Calculated properties

[r²SCAN] Ga2 Ir4 Mg1 Sc1 [P4/mmm]: states at the Fermi level per eV per atom of its element (Sc 3d) = 0.14, states at the Fermi level per eV per atom of its element (Ir 5d) = 0.19, states at the Fermi level per eV per atom of its element (Ga 4s) = 0.027, states at the Fermi level per eV per atom of its element (Ga 4p) = 0.10
[r²SCAN+rVV10] Ca1 Pb4 Se5 [I4/mmm]: volume = 28 Å³/atom